According to DFT-r2SCAN, cubic VScSr₂O₆ [Fm3̄m, No. 225] has a volume per atom of 12.2 Å^3/atom.
According to r²SCAN+rVV10, orthorhombic Tl₂GeTe₄ [I222, No. 23] has a volume per atom of 35.0 Å^3/atom.